Compound & Symmetry & Case & Theory & Largest local d moment surviving at long times in the paramagnet [μB] & Largest instantaneous d-shell magnetic moment [μB] \\
\hline
L10 CoPt & P4/mmm & Si substituting for Co, 1 in 16 & PBEsol+DMFT & 1.358 & 1.812 \\
Mg₄RhAu₂Ag & R-3m & - & PBEsol+DMFT & 0.041 & 0.934 \\